Simulation summary

When the reaction Al-O + NH3 → Al-NH2 + H-O of one molecule with one Al-O bond in amorphous phase of HfAl$_{2}$O$_{5}$ (at a representative 1.79 Å Al–O bond, with the attacked Al coordinated by 4 O, and the leaving O by 1 Al and 2 Hf at 120° and 128° to that bond) is calculated with transition-state theory on r²SCAN+rVV10 (remark: not checked against measurements; a learned potential made the glass; other bonds change too; the search is unsure in glasses with a metal; rough, as the saddle's unstable mode wasn't resolved; the attacked bond doesn't fully break; a higher saddle may lie on the way; no tunnelling or back reaction), the log10 of the rate per bond in s⁻¹ (in equilibrium with the gas at 1 bar, 400 °C) is -15.6 and the log10 of the rate per bond in s⁻¹ (in equilibrium with the gas at 1 bar, 900 °C) is -6.8.
We ran transition-state theory on r²SCAN+rVV10 on the reaction P-O + H2O → P-OH + H-O of one molecule with one P-O bond in borophosphosilicate glass (Si$_{28}$B$_{6}$P$_{4}$O$_{75}$, B:P:Si = 3:2:14) (for one 1.58 Å P–O bond chosen for a low-energy transition state, attacked P bonded to 4 O, leaving O bonded to 1 P and 1 Si with a bond angle of 131°) (remark: not checked against measurements; the glass is a bond-switching model; other bonds change too; may be several orders of magnitude too high; the highest of 3 saddles; the H passes by way of another atom; rough, as the saddle's unstable mode wasn't resolved; a higher saddle may lie on the way; no tunnelling or back reaction) and found that its log10 of the rate per bond in s⁻¹ (in equilibrium with the gas at 1 bar, 25 °C) is -8.2.
When the reaction Si-O + NH3 → Si-NH2 + H-O of one molecule with one Si-O bond in x = 1.75 composition of a-SiOₓ modeled by Si$_{40}$O$_{70}$ (at a typical Si–O–Si linkage of 142°, breaking bond 1.61 Å, target Si bonded to 4 O, leaving O to 2 Si) is calculated with transition-state theory on r²SCAN+rVV10 (remark: not checked against measurements; the glass is a bond-switching model; other bonds change too; rough, as the saddle's unstable mode wasn't resolved; no tunnelling or back reaction), the log10 of the rate per bond in s⁻¹ (in equilibrium with the gas at 1 bar, 400 °C) is -7.8 and the log10 of the rate per bond in s⁻¹ (in equilibrium with the gas at 1 bar, 900 °C) is -2.4.
We ran transition-state theory on r²SCAN+rVV10 on the reaction Al-O + H2O → Al-OH + H-O of one molecule with one Al-O bond in amorphous phase of MgAl$_{2}$O$_{4}$ (at a single typical bond 1.91 Å long, where the attacked aluminum has 6 Al–O bonds and the leaving oxygen has 3 O–Al and 1 O–Mg bonds, the reacting one at 91°, 95° and 166° to the others) (remark: not checked against measurements; a learned potential made the glass; other bonds change too; the search is unsure in glasses with a metal; no tunnelling or back reaction) and found that its log10 of the rate per bond in s⁻¹ (in equilibrium with the gas at 1 bar, 400 °C) is -11.8 and its log10 of the rate per bond in s⁻¹ (in equilibrium with the gas at 1 bar, 900 °C) is -5.0.